Calculated properties

Within PBEsol on HSE06 geometries, gallium-site calcium next to the nitrogen vacancy (Ca_{Ga}–V_{N}) in GaN (charge +1, spin 1/2, about Cs symmetry, nucleus: Ga with 3 N at 1.88 to 1.90 Å, with the most spin, mean of 2 alike) is found to have a ⁶⁹Ga quadrupole coupling constant of 74.2 MHz and an integrated spin magnetization in the atom's Voronoi volume of 0.167 electrons.

S on Si's site next to interstitial O in diamond cubic Si (Fd-3m) (net spin 1 μB at charge +1 and 0 μB at charge 0, in a metastable form at charge 0) was studied in DD-r2SCAN, where its total mass-weighted distortion ΔQ (+1/0) equals 2.47 amu^½ Å and its largest atom displacement on changing charge state, +1/0 equals 0.24 Å.

C on O's site in HfO2 (Pca21) (on the O site with 3 Hf neighbours at a mean 2.10 Å, net spin 1 μB at charge +1 and 0 μB at charge 0, in a metastable form at charge +1) was studied in DFT (r2SCAN) (remark: such values missed their lab check), where its photoluminescence linewidth at 0 K for recombination of a conduction-band electron with the defect in charge state +1 equals 0.49 eV and its spectral width of the emission at T = 0 K (h⁺ capture, initial q = 0) equals 0.50 eV.

Within RPBE//rev-vdW-DF2, the elementary step SiH₃CH₃* → SiH₂CH₃* + H* on RuSi(110) (CsCl structure, Ru/Si termination) precovered with 13.4 O nm⁻² (lateral cell area: 0.97 nm²) (remark: the surface itself rearranges; the layer rearranges into a lower form than its reference; it may split as it lands; the layer has a lower arrangement that the search missed; counts from the reactant's rearranged layer; the top may be too high, as its layer is in a higher form than the reactant's; may include a further rebuilding of the surface; the barrier may be too low, as DFT didn't follow the whole path; the reactant is unbound in this method, so this means little) is found to have a forward barrier Ea,fwd, referenced to the adsorbed reactant of 1.95 eV.

A C atom (in C10H31N5Ta; bonded to 3 H and N; one of 10 alike) of reacted Ta(NMe2)5 (turned into C10H31N5Ta (with H from the slab, on O)) on OH-terminated anatase TiO₂(001) (4.7 terminal OH nm⁻²) (0.78 nm⁻² coverage) was studied in PBEsol ΔSCF on r2SCAN+rVV10 geometries (remark: its lab check passed, but had no case like this; the real surface's full reconstruction is left out; other products may be lower), where its C 1s core ionization energy (relative to the vacuum level of the surface with no adsorbate, calibrated using one experimental peak) equals 290.61 eV.

Within DFT-PBEsol, N diffusion along the coincidence interface of Cu(111) with Ti(0001) (matched at 4:3 surface cells, rotated by 30°, Ti strained by -0.6% and -0.6%) (remark: the same calculation in r2SCAN missed its lab check; an idealized interface; metastable, as the host can rebuild around the defect; the defect probably lies lower away from the interface) is found to have a segregation energy, E_seg, with respect to the most stable bulk site in Cu (negative for attraction) of -3.69 eV.

An O atom (neighbours Ga at 1.93 Å (which has 5 O), Zn at 2.08 Å (5 O), In at 2.18 Å (6 O), In at 2.34 Å (6 O)) in a-InGaZnO (In:Ga:Zn = 3:1:1) (no defects, quench #7) was studied in r2SCAN ΔSCF (remark: not checked against measurements; a learned potential made the glass), where its O 1s core-level shift (CLS) from the mean O binding energy in the pristine film equals -0.61 eV.

The reaction 1/2 H2(g) → H(surface) on reconstruction of the clean β-phase Si₃N₄ (0001) face, decorated with 12.0 hydrogen adatoms per nm² (A = 1.50 nm² per surface cell) was studied in rev-vdW-DF2//r2SCAN+rVV10 (remark: not checked against measurements; a rebuilt layer, which a real surface needn't reach; its edge-sharing tetrahedra may be unusually reactive), where its avg. reaction energy, zero to current coverage equals -1.17 eV and its mean differential reaction energy over the coverage step from 9.3 per nm² to this coverage equals -1.21 eV.

Oxygen-site carbon next to aluminum-site zirconium (C_{O}–Zr_{Al}) in α-Al₂O₃ (R3̄c) (charge 0, spin 1/2, about C1 symmetry, nucleus: Al with 5 O at 1.87 to 2.05 Å and 1 C at 1.92 Å, 1.92 Å from the atom with the most spin) was studied in r2SCAN on HSE06 geometries, where its quadrupole coupling constant CQ(²⁷Al) equals -12.4 MHz and its integrated spin magnetization in the atom's Voronoi volume equals 0.002 electrons.

Within PBEsol on rescaled r2SCAN geometries, a free-standing 1.84 nm diameter [110] nanowire of TiN (Fm-3m) (84 atoms per repeat, as Ti42N42) is found to have a density of states at the Fermi level of 0.419 states/(eV atom).

A magnesium interstitial defect (Mgᵢ) in c-BP (charge state +2) was studied in HSE06 (partly with r2SCAN force constants) + T-matrix (remark: not checked against measurements; from a small supercell, whose images affect the defect strongly), where its minimum resonant phonon-scattering frequency, sharp or broad, from the phase shifts δ(ω) equals 11 THz.

Hafnium-site aluminum next to hafnium-site titanium (Al_{Hf}–Ti_{Hf}) in HfZrO₄ (Pc) (polar orthorhombic phase, Hf and Zr in alternate (001) planes, charge 0, spin 1/2, about C1 symmetry, nucleus: Zr with 7 O at 2.01 to 2.28 Å, 2.25 Å from the atom with the most spin) was studied in r2SCAN on HSE06 geometries (remark: a lower, rearranged state exists), where its ⁹¹Zr quadrupole coupling constant CQ equals -34.4 MHz and its integrated spin magnetization in the atom's Voronoi volume equals -0.008 electrons.